Computed values

| Crystal | Space group | Theory | E_form [eV/atom] |
|---|---|---|---|
| ScTiCu | P4/nmm | r2SCAN | -0.10 |